Q: What does DFT (r2SCAN) give for an O atom (bonded to 3 In and 1 Zn; 3.64 Å from the defect) at an O vacancy holding one H (charge -1; as H on metal; the missing O was bonded to 3 In; nearest metals In at 1.9 Å, In at 2.0 Å, In at 2.4 Å, In at 2.7 Å and Zn at 4.0 Å) in a-InZnO (In:Zn = 5:1) (remark: such values missed their lab check; a learned potential made the glass; the structure isn't a minimum in HSE06; it may ionize in a larger cell; metals trap two of the electrons, and in HSE06 such forms are almost never as stable as charge +1)?
A: The ¹⁷O QCC (C_Q) is -2.82 MHz and the quadrupolar asymmetry is 0.56.

Q: What does transition-state theory on PBE0-D3(BJ) give for the gas-phase reaction In(OtBu)3 + H2O → In(OH)(OtBu)2 + tBuOH (remark: not checked against measurements; the saddle lies below the separated products; the reactants first form a complex; the barrier from the reactants' complex may be much higher)?
A: The log10 of the rate per molecule in s⁻¹ at a co-reactant partial pressure of 100 Pa and 400 °C is 6.6.

Q: What does scalar-relativistic r2SCAN give for an isolated O⁰–Ar⁰ atom pair (lowest electronic state found, positive when Ar carries the partial positive charge)?
A: The net electric dipole at a pair distance of 0.35 Å is 0.66 D, the net electric dipole at a pair distance of 0.4 Å is 1.43 D, the net electric dipole at a pair distance of 0.45 Å is -0.31 D, the net electric dipole at a pair distance of 0.5 Å is -2.01 D, the net electric dipole at a pair distance of 0.6 Å is -3.40 D and the net electric dipole at a pair distance of 0.7 Å is -3.28 D.

Q: What does rev-vdW-DF2 give for an ordered monolayer of the thiol C18H38S (R-SH → RS* + H*, R = octadecyl, H* on a surface anion) on clean GaN(10-10) (2-molecule cell, 2.43 molecules/nm²) (remark: this kind of calculation missed its lab check)?
A: The d_SAM (top uncoated-surface atom to top adsorbate atom, excl. H) is 11.9 Å.

Q: What does DD-PBE0 give for N on O's site in amorphous InGaZnO4 of low density (4.75 g/cm³) (at an O site originally bonded to Ga at 1.86 Å, Ga at 1.89 Å, In at 2.23 Å) (remark: a learned potential made the glass; not checked against measurements, and a related check on crystals missed; a single hole may be bound too weakly; one site in one model)?
A: The (0/-) level's depth below the conduction band minimum is 1.85 eV and the (0/-) level relative to the valence band maximum is 2.41 eV.

Q: What does rev-vdW-DF2//r2SCAN+rVV10 give for the reaction OH* + iPrOH → OiPr* + H2O (iPrOH = isopropanol) on amorphous SiO2 with 4.1 OH/nm² (1.45 nm² periodic slab model) (remark: r2SCAN+rVV10 missed its lab check on barriers; one patch of a glass that a learned potential made; the slab has a lower form)?
A: The Ea from the adsorbed state is 1.44 eV and the transition-state energy relative to the separated reactants is 0.39 eV.

Task: estimate the r2SCAN+rVV10 with PBEsol's Born charges and ε∞ result for rutile TiO2 with 1 Ca for Ti and 2 F for O in 8 formula units (lowest arrangement found, stress-free, space group P1, the ideal rutile cell's axes a ≤ b, single domain at 0 K and fixed strain) (remark: this method missed its lab check; undoped rutile TiO2 comes out much too soft).
Answer: minimum eigenvalue of the total (electronic + ionic) dielectric tensor 57.5, middle eigenvalue of the static dielectric tensor 72.7 and maximum static dielectric eigenvalue ε_max 76.0

Q: What does a mean-field microkinetic model on RPBE//rev-vdW-DF2 (worse than guessing on published processes) give for an ABC-type thermal ALD process for Al3Ti on Al-terminated Al3Ti(110) (A = Ti(N(CH3)2)4, B = AlCl3, C = H2) (doses: 10 Pa for 2 s then 100 Pa for 10 s then 100 Pa for 10 s, with 5 s purges) (remark: this model missed its lab check; the model has no sink for the precursor's carbon, so any that stays limits growth; saturation is unsure, as dense layers rebuild the surface; etching; that may be false, as this functional puts deposition too far uphill; the amount may depend on the film's assumed reach)?
A: The net Al atom uptake per ALD cycle at 300 °C is -11 atoms/nm², the net Ti atom uptake per ALD cycle at 300 °C is -3.8 atoms/nm², the net Al atom uptake per ALD cycle at 400 °C is -11 atoms/nm² and the net Ti atom uptake per ALD cycle at 400 °C is -3.8 atoms/nm².

Task: estimate the hybrid DFT (HSE06) result for one added water molecule (whole or as two hydroxyls) in amorphous Ga-Zn oxide (Ga:Zn = 1:2) (at a site beside a void where it rests at charge 0 as two hydroxyls, with O bonded to Ga at 1.87 Å, Zn at 1.98 Å, and O bonded to Zn at 1.95 Å, Zn at 2.03 Å, Zn at 2.05 Å, Fermi level at the conduction band minimum, against water vapour) (remark: a learned potential made the glass; not checked against measurements, and a related check on crystals missed; without dispersion; one site in one model; includes a lasting rearrangement of the glass).
Answer: energy required to form the defect in charge state 0 -1.73 eV

Task: estimate the BEEF-vdW on rev-vdW-DF2 geometries result for an ordered monolayer of the carboxylic acid C11H5F17O2 (R-COOH → RCOO* + H*, R = 1H,1H,2H,2H-perfluorodecyl, H* on a surface anion) on bare monoclinic HfO2(001) (1.9 molecules per nm², 1 per cell) (remark: this kind of calculation missed its lab check; such changes were mostly too negative; includes a rearrangement of the surface).
Answer: work function shift ΔΦ on coating (vacuum-level step, excluding band bending) -0.19 eV

Task: estimate the transition-state theory on rev-vdW-DF2//r2SCAN+rVV10 result for H2O adsorbed on a full inhibitor layer of butanethiol (bound by BuSH → C4H9S* + ½ H2; 5.6 per nm²) on pristine TiN(100) (1.78 nm² periodic slab model) (remark: r2SCAN+rVV10 missed its lab check on layers' densities and losses; includes a rearrangement of the surface).
Answer: Arrhenius E_des for intact molecular desorption at 250 °C 0.55 eV, log10 of the molecular desorption rate constant in s⁻¹ at 150 °C 10.5, log10 of the molecular desorption rate constant in s⁻¹ at 250 °C 11.8 and log10 of the molecular desorption rate constant in s⁻¹ at 350 °C 12.7

Task: estimate the RPBE//rev-vdW-DF2 result for the reaction AlH(acac)* → AlH* + acac* on Rh(111) (acac: acetylacetonate).
Answer: reaction barrier measured from the adsorbed reactant 2.65 eV

Task: estimate the r2SCAN+rVV10 result for MoCl5 adsorbed on bare MgO(100) (coverage 0.71 per nm², intact) (remark: a bond of the surface opens).
Answer: E_def,surf 2.06 eV, energy cost of distorting the adsorbate from its free geometry to its adsorbed geometry 1.35 eV, interaction energy between the deformed adsorbate and the deformed surface -6.28 eV, nonlocal correlation contribution to the adsorption energy (dispersion) -0.51 eV, ZPE change on adsorption 0.03 eV and highest harmonic wavenumber of the adsorbate 656 cm^-1

Q: What does r2SCAN+rVV10 give for wurtzite-structure ZnO with 16.7% of its cation sites occupied by Sr (stress-free, Zn40Sr8O48 SQS supercell, one configuration, monodomain)?
A: The clamped-ion term e33^(0) is -0.60 C/m², the internal-strain contribution to the piezoelectric constant e33 is 1.96 C/m² and the elastic constant C33 without internal-strain relaxation is 263 GPa.

Task: estimate the r2SCAN-D4/SMD//B3LYP-D4 result for the aqueous cleavage of the Ge-O bond of GeH2(SiH3)-OH (a cluster model of SiGe) by H2O2 (keeping its O-O bond) (3 further explicit waters, etchant at 1 mol/L, associative path) (remark: this method missed its lab check).
Answer: activation free energy at 25 °C (largest rise from the reactants or any earlier minimum) 70.9 kJ mol⁻¹ and decadic logarithm of the Eyring–Polanyi rate per bond in s⁻¹ at 25 °C with etchant at 1 mol dm⁻³ 0.4

Q: What does r2SCAN+rVV10 give for CF3COOH adsorbed on bare Si(100), with buckled dimers (p(2×2)) (coverage 0.85 per nm², intact) (remark: at best metastable, as a reacted form is lower in r2SCAN+rVV10)?
A: The E_def,surf is 0.33 eV, the energy cost of distorting the adsorbate from its free geometry to its adsorbed geometry is 3.23 eV, the interaction energy between the deformed adsorbate and the deformed surface is -5.60 eV and the nonlocal correlation contribution to the adsorption energy (dispersion) is -0.26 eV.

Q: What does r2SCAN+rVV10 give for a Sr atom (bonded to 10 C) of gaseous bis(pentamethylcyclopentadienyl)strontium (Sr(C5Me5)2) (isolated-molecule calculation)?
A: The Sr–C bond length is 2.76 Å.

Task: estimate the RPBE//rev-vdW-DF2 result for the NH* + O* -> OH* + N* step on the Ni(111) slab (remark: not checked against measurements).
Answer: reaction energy with each species adsorbed separately 0.53 eV

Q: What does transition-state theory on PBE0-D3(BJ) give for the gas-phase reaction Ta(NMe2)5 + HF → TaF(NMe2)4 + HNMe2 (remark: not checked against measurements; the reactants first form a complex; the barrier from the reactants' complex may be much higher)?
A: The log10 of the rate per molecule in s⁻¹ at a co-reactant partial pressure of 100 Pa and 300 °C is 6.4 and the log10 of the rate per molecule in s⁻¹ at a co-reactant partial pressure of 100 Pa and 400 °C is 5.8.

Task: estimate the r2SCAN+rVV10 result for the ligand transfer F* + Al(CH3)3 → CH3* + AlF(CH3)2, which hands CH3 to a top Al atom (originally bonded to 2 O and 2 F) on a-Al2O3 with 7.2 F/nm² (in-plane supercell area: 1.11 nm2) (remark: one patch of a glass that a learned potential made; the surface is metastable, as it has a lower form).
Answer: new C–Al bond length in the product 1.92 Å

Task: estimate the transition-state theory on rev-vdW-DF2//r2SCAN+rVV10 result for the reaction O-H* + Ru(tmm)(CO)3 → O-Ru(CO)3(tmm·H)* (Ru(tmm)(CO)3 = tricarbonyl(trimethylenemethane)ruthenium) on OH/NH-covered β-Si3N4(0001), with 6.0 OH nm⁻² and 6.0 NH nm⁻² (lateral cell area 1.50 nm², under 10 Pa of gas) (remark: this method missed its lab check on sticking probabilities; a lower path may exist; the product can fall back, so it assumes a further step that takes 1 s; the slab has a lower form).
Answer: log10(net TOF / s⁻¹) at 150 °C, without competing reactions -10.9, log10(net TOF / s⁻¹) at 250 °C, without competing reactions -11.2, log10(net TOF / s⁻¹) at 350 °C, without competing reactions -11.7 and log10(net TOF / s⁻¹) at 450 °C, without competing reactions -12.0

Task: estimate the PBEsol (partly with r2SCAN force constants) + T-matrix result for an Ir-for-Al substitution (IrAl) in AlN (charge state +2) (remark: not checked against measurements; the defect's scattering is probably a little low; a weak resonance can come from the cell's size; from a small supercell, whose images affect the defect strongly).
Answer: ν_res for phonon scattering 2.1 THz

Q: What does hybrid DFT (HSE06) give for interstitial-type O defect near the boundary of a SiO2 layer on Si3N4 (distance to interface 1 = 2.9 Å, in a-Si3N4, CN(Si) = 2 at q = +1, CN(Si) = 2 at q = -2) (remark: one site in one model; a metastable level; includes a wider rearrangement of the stack; not converged with the cell's size; this method missed its lab check)?
A: The thermodynamic transition level ε(0/-1) relative to the valence band maximum of amorphous Si3N4 is 3.17 eV, the Ec − E(0/-1), amorphous Si3N4 is 1.28 eV, the thermodynamic transition level ε(0/-1) relative to the valence band maximum of amorphous SiO2 is 5.58 eV, the Ec − E(0/-1), amorphous SiO2 is 1.89 eV, the thermodynamic transition level ε(-1/-2) relative to the valence band maximum of amorphous Si3N4 is 2.84 eV and the Ec − E(-1/-2), amorphous Si3N4 is 1.60 eV.

Q: What does RPBE//rev-vdW-DF2 give for the reaction Al(acac)I* → Al(acac)* + I* on Al-terminated θ-CuAl2(001) (acac: acetylacetonate) (remark: this method puts whole depositions too far uphill; the surface itself rearranges)?
A: The reaction energy with each species adsorbed separately is 0.78 eV.

Task: estimate the ωB97X-D3(BJ) result for the gas-phase oxidative addition Co(CO)2(NO) + CH4 → CoH(CH3)(CO)2(NO) (remark: spin-contaminated; a species has a lower, rearranged form; the path may end in a higher isomer of the product).
Answer: change in entropy from reactants to products at 298 K and 1 bar -149.1 J/(mol K) and ZPE contribution to the enthalpy of reaction 2.7 kJ mol⁻¹

Q: What does PBEsol on r2SCAN geometries give for solute Mo atoms in orthorhombic TiSi2 in Fddd, no. 70 (Δμi ≤ 0 and vacancy E_f ≥ 0 as the only bounds on the rich limits, no limits from other compounds) (remark: not checked against measurements)?
A: The Q_int (equilibrium, Ti-rich, from the most stable site) is 4.03 eV and the Q_int (equilibrium, Si-rich, from the most stable site) is 6.04 eV.

Q: What does r2SCAN ΔSCF on r2SCAN+rVV10 geometries give for a surface Ir atom (bonded to 9 Ir, and to Al of the adsorbate; level with the adsorbate-free surface's top heavy atom) beside intact adsorbed AlMe2(OiPr) on pristine iridium (111) substrate (surface concentration Γ = 0.98 nm⁻²) (remark: its lab check passed, but had no case like this; partly dissociated, with a bond stretched by over 18%)?
A: The Ir 4f7/2 binding energy (referenced to the Fermi level, calibrated to one measured line) is 60.29 eV, the ΔEB(Ir 4f7/2) relative to the substrate line is -0.52 eV, the initial-state term of ΔEB(Ir 4f7/2) relative to the substrate line is -0.62 eV and the screening component of the substrate-referenced iridium 4f7/2 binding-energy shift is 0.10 eV.

Task: estimate the DFT (r2SCAN) result for a Zn atom (bonded to 5 O; 3.86 Å from the defect) at an O vacancy holding two H (charge 0; as two H on metals; the missing O was bonded to 3 In and 1 Ga; nearest metals Ga at 1.9 Å, In at 2.3 Å, In at 2.3 Å, In at 2.4 Å and In at 3.5 Å) in amorphous oxide with a metal composition of In:Ga:Zn = 5:1:3 (remark: not checked against measurements; a learned potential made the glass; with the core hole its sign may differ).
Answer: Zn 1s binding energy shift in the initial-state approximation, relative to the Zn mean in the pristine film -0.14 eV and initial-state ΔBE(Zn 1s) vs. the same atom without the defect -0.02 eV

Task: estimate the DFT (r2SCAN) result for a Ga atom (bonded to 4 O at 1.81 to 1.92 Å) (the lower in coupling of 2 such) in amorphous oxide with a metal composition of In:Ga:Zn = 2:1:1 (non-defective cell, melt-quench realization 5) (remark: such values missed their lab check; a learned potential made the glass).
Answer: C_Q(⁷¹Ga) -18.6 MHz and quadrupolar asymmetry 0.54

Q: What does r2SCAN with HSE06 band edges give for a Mn-for-Ti substitution (MnTi) in rutile TiO2 (optimal growth conditions for doping, Mn at -4 eV and Ti at -7.76 eV on a chemical-potential scale where the pure elements are 0) (remark: a lower state may be missing; not checked against measurements)?
A: The defect formation energy of the +3 charge state for EF at the valence band edge is -0.23 eV and the defect formation energy of the +2 charge state for EF at the valence band edge is 0.41 eV.

Q: What does ωB97M-V/SMD//B3LYP-D4 with no outer waters give for the aqueous species In(C4H5NO4)(H2O)4⁺ (capped trigonal prismatic, singlet, ligand bound by 1 amine N and 2 carboxyl O; ligand, in any protonation state: iminodiacetate)?
A: The E_HOMO is -10.123 eV, the LUMO eigenvalue (state may have diffuse character) is 0.147 eV, the continuum solvation energy is -517.9 kJ mol⁻¹ and the dipole moment in the center-of-mass frame is 20.30 D.

Q: What does scalar-relativistic Hartree-Fock give for an isolated Ar⁰–Pd⁰ atom pair (ΔE = E_pair − ΣE_atom, lowest electronic state identified) (remark: not checked against measurements)?
A: The pair interaction energy at an interatomic distance of 1.2 Å is 50.44 eV, the pair interaction energy at an interatomic distance of 1.3 Å is 33.78 eV, the pair interaction energy at an interatomic distance of 1.4 Å is 22.61 eV, the pair interaction energy at an interatomic distance of 1.5 Å is 15.08 eV, the pair interaction energy at an interatomic distance of 1.6 Å is 10.01 eV and the pair interaction energy at an interatomic distance of 1.8 Å is 4.426 eV.